When a surface N atom (bonded to 3 Al, and to Mo of the adsorbate; 0.1 Å above the adsorbate-free surface's top heavy atom) beside intact adsorbed MoO2Cl2 on clean (10-10) surface of AlN (adsorbate coverage of 1.08 per nm²) is calculated with HSE06 ΔSCF on r2SCAN+rVV10 geometries (remark: its lab check passed, but had no case like this; partly dissociated, with a bond stretched by over 18%; at best metastable, as a reacted form is lower), the core-level N 1s binding energy (from the vacuum level of the adsorbate-free surface, calibrated to one measured line) is 402.35 eV and the core-level N 1s binding-energy shift (relative to the substrate's own line) is 1.23 eV.

When an N atom (bonded to H and 2 C, and to W of the surface) of intact adsorbed pyrrole on bare W(110) (coverage 0.88 per nm²) is calculated with PBEsol ΔSCF on r2SCAN+rVV10 geometries (remark: its lab check passed, but had no case like this), the core-level N 1s binding energy (from the Fermi level, calibrated to one measured line) is 400.00 eV.

When an N atom (bonded to 3 Si at 1.76 to 1.79 Å; 1.8 Å from the defect's centre; 0.9 Å into the 4H-SiC from the interface) at a Si dangling bond (backed by two C and one N) (charge 0; spin moment 1 μB; 0.7 Å into the 4H-SiC from the interface) in a stack of (11-20) 4H-SiC with a nitrided SiO2 dielectric is calculated with PBEsol ΔSCF on HSE06 geometries (remark: atoms' shifts narrowly missed their lab check; one small model of the interface; the mean of any spin-split line), the core-level N 1s binding energy (from the valence band maximum of 4H-SiC, calibrated to one measured line) is 396.76 eV.

When an N atom (bonded to 2 C and Hf, and to Ti of the surface; N-C 1.47 Å, N-Hf 2.16 Å, N-surface Ti 2.29 Å) of intact adsorbed HfCp(NMe2)3 on clean (100) surface of TiN (adsorbate coverage of 0.86 per nm²) is calculated with PBEsol ΔSCF on r2SCAN+rVV10 geometries (remark: its lab check passed, but had no case like this; the hole is probably overscreened in this small cell), the core-level N 1s binding energy (from the Fermi level, calibrated to one measured line) is 399.57 eV and the core-level N 1s binding-energy shift (relative to the substrate's own line) is 2.13 eV.

We ran r2SCAN ΔSCF on an N atom (bonded to 5 Ti at 2.08 to 2.19 Å; 2.9 Å from the defect's centre; in the electrode's outer plane) at F on N's site (in the electrode's outer plane) in a stack of (010)-oriented monoclinic HfO2 between two (001)-oriented TiN electrodes with O added at an areal density of 3.7 nm⁻² (remark: atoms' shifts narrowly missed their lab check; one small model of the interface) and found that its core-level N 1s binding energy (from the Fermi level, calibrated to one measured line) is 396.41 eV and its core-level N 1s binding-energy shift (relative to the mean line inside the electrode without the defect) is -0.75 eV.

When an N atom (in C4H12N2Si; bonded to 2 C and Si; accepting an H bond from O) of the adsorbed product of the step O-SiH(NMe2)2* + H → O-Si(NMe2)2* + H2 (earlier: SiH(NMe2)3 binds at O-H and loses NMe2 as HNMe2) on (101) surface of α-cristobalite SiO2 with a single-silanol density of 4.9 nm⁻² (adsorbate coverage of 0.61 per nm²) is calculated with PBEsol ΔSCF on r2SCAN+rVV10 geometries (remark: its lab check passed, but had no case like this; the product may have lower forms), the core-level N 1s binding energy (from the vacuum level of the adsorbate-free surface, calibrated to one measured line) is 404.56 eV.

We ran r2SCAN ΔSCF on r2SCAN+rVV10 geometries on an N atom (in C4H10N; bonded to 2 C, and to Si of the surface) of reacted SiH3(NEt2) (split into SiH3 (on Si) and C4H10N (on Si)) on clean Si(100)-p(2×2) with buckled dimers (adsorbate coverage of 0.85 per nm²) (remark: its lab check passed, but had no case like this; other products may be lower) and found that its core-level N 1s binding energy (from the vacuum level of the adsorbate-free surface, calibrated to one measured line) is 402.97 eV.

We ran r2SCAN ΔSCF on r2SCAN+rVV10 geometries on an N atom (bonded to 3 C, and to Ir of the surface) of intact adsorbed NMe3 on (2×2) phase of fcc-site O on Ir(111) at 1/4 ML coverage (adsorbate coverage of 0.98 per nm²) (remark: its lab check passed, but had no case like this) and found that its core-level N 1s binding energy (from the Fermi level, calibrated to one measured line) is 399.74 eV.

When an N atom (bonded to 6 Ti at 2.11 to 2.13 Å; 4.2 Å into the electrode from the electrode's outer plane) in a stack of amorphous ZrO2 between TiN(001) electrodes is calculated with r2SCAN ΔSCF (remark: atoms' shifts narrowly missed their lab check; one small model of the interface; the stack has a lower, rebuilt form), the core-level N 1s binding energy (from the Fermi level, calibrated to one measured line) is 397.18 eV and the core-level N 1s binding-energy shift (relative to the mean line inside the electrode) is 0.02 eV.

We ran HSE06 ΔSCF on r2SCAN+rVV10 geometries on an N atom (in C2H6N; bonded to 2 C, and to Zr of the surface) of the adsorbed product of the step Hf(NMe2)4 → Hf(NMe2)3* + NMe2* on bare monoclinic ZrO2(-111) (coverage 0.75 per nm²) (remark: its lab check passed, but had no case like this; the product may have lower forms) and found that its core-level N 1s binding energy (from the vacuum level of the adsorbate-free surface, calibrated to one measured line) is 401.94 eV.

We ran PBEsol ΔSCF on r2SCAN+rVV10 geometries on an N atom (bonded to 2 C and Si, and to Al of the surface; one of 2 alike) of intact adsorbed SiMe2(NMe2)2 on bare α-Al2O3(0001) (coverage 0.73 per nm²) (remark: its lab check passed, but had no case like this; at best metastable, as a reacted form is lower) and found that its core-level N 1s binding energy (from the vacuum level of the adsorbate-free surface, calibrated to one measured line) is 405.40 eV.

When an N atom (in N2; bonded to N) of reacted N2O (split into N2 (on Ru) and O (on Ru)) on bare Ru(0001) (coverage 0.99 per nm²) is calculated with RPBE ΔSCF on r2SCAN+rVV10 geometries (remark: other products may be lower), the core-level N 1s binding energy (from the Fermi level, calibrated to one measured line) is 398.57 eV.